## uncharged 180° domain wall in an SnS-type monolayer of Ge2STe (Ge and S above, Ge and Te below), started between two rows, two walls per 10 cells
PBEsol results
remark: not checked against measurements; the wall may be at a saddle, and functionals differ widely
DW energy EDW (negative if the striped state is preferred): 56.36 meV/Å
wDW from the steepest inter-row gradient: 4.4 Å
ratio of the peak polar displacement between domain walls to that of the monodomain layer: 0.99

## an uncharged 180° domain wall in an SnS-type monolayer of PbGeS2 (Ge and S above, Pb and S below), started between two rows, two walls per 10 cells
PBEsol results
remark: not checked against measurements; the wall may be at a saddle, and functionals differ widely
DW energy EDW (negative if the striped state is preferred): 42.06 meV/Å
wDW from the steepest inter-row gradient: 3.8 Å
ratio of the peak polar displacement between domain walls to that of the monodomain layer: 1.01

## uncharged 180° DW, NbOI₂-type monolayer TiOBr₂, started between two chains, two walls per 2 cells
LDA results
remark: not checked against measurements; the wall may be at a saddle, and functionals differ widely
DW energy EDW (negative if the striped state is preferred): 0.46 meV/Å
ratio of the peak polar displacement between domain walls to that of the monodomain layer: 0.99

## uncharged 180° DW, SnS-type monolayer SnGeS₂, top Ge+S, bottom Sn+S, started on a row with an upper metal, two walls per 10 cells
PBEsol results
remark: not checked against measurements; the wall may be at a saddle, and functionals differ widely
DW energy EDW (negative if the striped state is preferred): 46.67 meV/Å
wDW from the steepest inter-row gradient: 6.7 Å
ratio of the peak polar displacement between domain walls to that of the monodomain layer: 1